First-principles data

At the LDA level, cation–anion co-doped tetragonal ZrO2 (P42/nmc) with Ta on 12.5% of cation sites and N on 6.25% of anion sites (relaxed lattice parameters and positions (zero stress), one Zr28Ta4O60N4 SQS, no configurational averaging) (remark: not checked against measurements) shows a shortest edge of the pseudocubic cell of 5.024 Å, a middle edge of the pseudocubic cell of 5.028 Å and a longest edge of the pseudocubic cell of 5.130 Å.
According to r²SCAN+rVV10, polar orthorhombic (Pca21) Hf0.5Zr0.5O2 with Mg on 3.12% of the cation sites and compensating vacancies on 1.56% of the O sites (clamped to the polar phase's (001) plane at -3% biaxial strain, in its own lowest orientation, one quasi-random Zr16Hf15MgO63 cell) (remark: not checked against measurements) has a shortest edge of the pseudocubic cell of 4.887 Å, a middle edge of the pseudocubic cell of 5.084 Å and a longest edge of the pseudocubic cell of 5.302 Å.
According to LDA, aluminum-doped HfO2 in the polar Pca2_1 phase, Al on 6.25% of cation sites with compensating V_O on 1.56% of O sites (ε_xx = ε_yy = +3% referred to the polar phase's (001) plane, this phase's own lowest-energy orientation, one SQS realization, Hf30Al2O63) (remark: not checked against measurements) has a shortest edge of the pseudocubic cell of 4.865 Å, a middle edge of the pseudocubic cell of 5.107 Å and a longest edge of the pseudocubic cell of 5.322 Å.
According to HSE06, aluminum and silicon co-doped monoclinic ZrO2 (P21/c) on 12.5% and 6.25% of cation sites respectively, with 3.12% of O sites vacant for charge compensation (relaxed lattice parameters and positions (zero stress), one Zr26Al4Si2O62 SQS, no configurational averaging) (remark: not checked against measurements; the monoclinic phase is strongly distorted) has a shortest edge of the pseudocubic cell of 5.092 Å, a middle edge of the pseudocubic cell of 5.099 Å and a longest edge of the pseudocubic cell of 5.341 Å.
According to r²SCAN+rVV10, scandium and niobium co-doped tetragonal-phase ZrO2 (P42/nmc), at 3.12% and 3.12% of cation sites, respectively (relaxed lattice parameters and positions (zero stress), one Zr30ScNbO64 SQS, no configurational averaging) (remark: not checked against measurements) has a shortest edge of the pseudocubic cell of 5.077 Å, a middle edge of the pseudocubic cell of 5.078 Å and a longest edge of the pseudocubic cell of 5.200 Å.
According to r²SCAN+rVV10, monoclinic Hf0.5Zr0.5O2, space group P21/c, with Ce substituted on 6.25% of the cation sublattice (ε_xx = ε_yy = +1% referred to the polar phase's (001) plane, this phase's own lowest-energy orientation, one SQS realization, Hf15Zr15Ce2O64) (remark: not checked against measurements) has a shortest edge of the pseudocubic cell of 5.117 Å, a middle edge of the pseudocubic cell of 5.242 Å and a longest edge of the pseudocubic cell of 5.323 Å.
According to PBEsol, La-doped m-HfO2 (P21/c), 6.25 cat% La, with 1.56% compensating O vacancies (ε_xx = ε_yy = +1% referred to the polar phase's (001) plane, this phase's own lowest-energy orientation, one SQS realization, Hf30La2O63) (remark: not checked against measurements) has a shortest edge of the pseudocubic cell of 5.094 Å, a middle edge of the pseudocubic cell of 5.242 Å and a longest edge of the pseudocubic cell of 5.312 Å.
According to r²SCAN, antipolar Pbca-Hf0.5Zr0.5O2 with 6.25% of the host cations replaced by gallium and 1.56% of the oxygen sites left vacant to compensate (ε_xx = ε_yy = +2% referred to the polar phase's (111) plane, this phase's own lowest-energy orientation, one SQS realization, Hf15Zr15Ga2O63) (remark: not checked against measurements) has a shortest edge of the pseudocubic cell of 5.064 Å, a middle edge of the pseudocubic cell of 5.118 Å and a longest edge of the pseudocubic cell of 5.272 Å.
According to r²SCAN, the non-polar Pbcn phase of HfO2 with 6.25% of the cations replaced by Si (ε_xx = ε_yy = 0% referred to the polar phase's (001) plane, this phase's own lowest-energy orientation, one SQS realization, Hf30Si2O64) (remark: not checked against measurements) has a shortest edge of the pseudocubic cell of 4.997 Å, a middle edge of the pseudocubic cell of 5.298 Å and a longest edge of the pseudocubic cell of 5.542 Å.
At the r²SCAN level, tetragonal (P42/nmc) HfO2:Al with Al at a cation-site fraction of 12.5% and compensating V_O at an O-site fraction of 3.12% (ε_xx = ε_yy = 0% referred to the polar phase's (111) plane, this phase's own lowest-energy orientation, one SQS realization, Hf28Al4O62) (remark: not checked against measurements; the tetragonal cell is distorted, and is tetragonal only on average) shows a shortest edge of the pseudocubic cell of 5.034 Å, a middle edge of the pseudocubic cell of 5.091 Å and a longest edge of the pseudocubic cell of 5.195 Å.
At the HSE06 level, monoclinic (P21/c) HfO2 with Ti on 9.38% of the cation sites (stress-free, one quasi-random Hf29Ti3O64 cell) (remark: not checked against measurements) shows a shortest edge of the pseudocubic cell of 5.099 Å, a middle edge of the pseudocubic cell of 5.146 Å and a longest edge of the pseudocubic cell of 5.292 Å.
At the r²SCAN level, antipolar orthorhombic (Pbca) ZrO2 with Mg on 3.12% of the cation sites and compensating vacancies on 1.56% of the O sites (stress-free, one quasi-random Zr31MgO63 cell) (remark: not checked against measurements) shows a shortest edge of the pseudocubic cell of 5.043 Å, a middle edge of the pseudocubic cell of 5.109 Å and a longest edge of the pseudocubic cell of 5.261 Å.
At the r²SCAN+rVV10 level, Er-doped m-HfO2 (P21/c), 6.25 cat% Er, with 1.56% compensating O vacancies (ε_xx = ε_yy = -2% referred to the polar phase's (001) plane, this phase's own lowest-energy orientation, one SQS realization, Hf30Er2O63) (remark: not checked against measurements) shows a shortest edge of the pseudocubic cell of 4.931 Å, a middle edge of the pseudocubic cell of 5.139 Å and a longest edge of the pseudocubic cell of 5.362 Å.
At the r²SCAN+rVV10 level, tetragonal (P42/nmc) HfO2:Sc with Sc at a cation-site fraction of 6.25% and compensating V_O at an O-site fraction of 1.56% (ε_xx = ε_yy = -1% referred to the polar phase's (001) plane, this phase's own lowest-energy orientation, one SQS realization, Hf30Sc2O63) (remark: not checked against measurements) shows a shortest edge of the pseudocubic cell of 4.969 Å, a middle edge of the pseudocubic cell of 5.065 Å and a longest edge of the pseudocubic cell of 5.172 Å.
At the r²SCAN+rVV10 level, antipolar orthorhombic (Pbca) ZrO2 with Ge on 12.5% of the cation sites, with the dopants clustered on neighbouring sites (Zr28Ge4O64 supercell, zero stress) (remark: not checked against measurements) shows a shortest edge of the pseudocubic cell of 4.986 Å, a middle edge of the pseudocubic cell of 5.048 Å and a longest edge of the pseudocubic cell of 5.253 Å.
At the r²SCAN level, antipolar ZrO2, orthorhombic, SG 61 (Pbca) (coherent with the (001) plane of the polar phase at -2% biaxial strain, in its own most stable orientation) (remark: not checked against measurements) shows a shortest edge of the pseudocubic cell of 4.970 Å, a middle edge of the pseudocubic cell of 5.180 Å and a longest edge of the pseudocubic cell of 5.275 Å.